the (1 1 1) Au surface (space group Fm-3m, cubic) (7.1 Å thick film) was studied in r²SCAN, where its surface energy γ equals 0.90 J m⁻². As measured, Au (fcc, Fm-3m) has a mean surface energy of 1.4 J/m² (solid surface tension). the (1 1 0) HfSi2C3 surface (space group Cmc2_1, orthorhombic) (14.9 Å thick film) was studied in PET-OMat-S+D3(BJ) (machine-learned potential), where its surface energy γ equals 2.39 J m⁻².